Simulation summary

PBEsol predicts that ordered Rb$_{0.5}$Na$_{0.5}$H (P4/mmm, No. 123) (remark: doubtful: the cell and its end members may not have kept one structure) has an alloy formation enthalpy from the Fm$\bar{3}$m parent compounds NaH and RbH of 98.91 meV/atom.